DFT results

When LiTcF$_6$ [#225] is calculated with BLYP, the electronic density of states near the Fermi level (within about 0.4 eV) is 0.994 states/eV per atom.

When neutral boron in an interstitial position in In$_3$Sn [#123] (supercell of 32 atoms) is calculated with LDA, the electronic density of states near the Fermi level (within about 0.4 eV) is 0.448 states/eV per atom.

When rhodium-site gold in RhPt$_5$In$_2$ [#55] (1 in every 4 substituted) is calculated with r2SCAN+rVV10, the electronic density of states near the Fermi level (within about 0.4 eV) is 0.700 states/eV per atom.

We ran r2SCAN+SOC on a neutral missing carbon atom (site 4 of 4) in HfTa$_5$C$_6$ [#123] (supercell of 48 atoms) and found that its electronic density of states near the Fermi level (within about 0.4 eV) is 0.292 states/eV per atom.